When Sc5ZrSb6 (C2/m) is calculated with DFT (r2SCAN), the lattice parameter along the a axis is 7.185 Å, the b-axis lattice constant is 12.46 Å and the c-axis lattice parameter is 7.189 Å.
When the cerium monoxide(001) surface (#225) (t_film = 14.8 Å) is calculated with DFT-PBEsol, the surface energy is 1.26 J/m².
We ran DFT-PBEsol on the Ti5MnRh4(101) surface (#123) (t_film = 11.6 Å) and found that its D(E) averaged from about 0.2 eV below to about 0.2 eV above EF is 0.828 states/eV per atom, its spin polarisation near the Fermi level is 2.24 % and its largest atomic spin magnetic moment is 0.656 μB.
We ran DFT (r2SCAN) on In substituting for Cu in Pt2CuAl (P4/mmm) (1 in 8) and found that its lattice parameter along the a axis is 3.986 Å, its c-axis lattice parameter is 3.537 Å, its average distance from the dopant site to its 12 nearest neighbors is 2.789 Å and its ΔV/V (per-atom volumes) is 2.156 %.